When orthorhombic ordered Hf0.5Ti0.5CoW in Imm2, No. 44 is calculated with optB86b-vdW (remark: doubtful: it includes the strain energy of another functional's geometry), the energy of formation is -0.13 eV per atom.
When Sc<sub>3</sub>TiCu<sub>4</sub> in P4/mmm is calculated with PBEsol, the energy of formation is -0.21 eV per atom.
We ran r2SCAN+SOC on Sr<sub>2</sub>Ag<sub>2</sub>Al in Immm and found that its energy of formation is -0.29 eV per atom.
We ran r²SCAN on HgBe3S2Se2 in Cmm2 and found that its energy of formation is -0.77 eV per atom.
When SnGeSTe in Cm is calculated with HSE06, the energy of formation is -0.18 eV per atom.
We ran LDA on Ti<sub>3</sub>PtS<sub>3</sub>Se<sub>5</sub> in P3m1 (remark: doubtful: it includes the strain energy of another functional's geometry) and found that its energy of formation is -1.12 eV per atom.
When Mg<sub>3</sub>Sc<sub>2</sub>Ru in P4/mmm is calculated with AM05, the energy of formation is -0.26 eV per atom.
We ran LDA on Hf<sub>3</sub>ZrC<sub>2</sub>N<sub>2</sub> in P4/mmm and found that its energy of formation is -1.66 eV per atom.